Fe-Pd compound FePd4 (No. 87) | r2SCAN | largest atomic moment: 3.56 μB | magnetisation: 0.74 T | size of the spin polarisation at Fermi level: 75 % | lead of parallel spins over the best other order: 15 meV per magnetic atom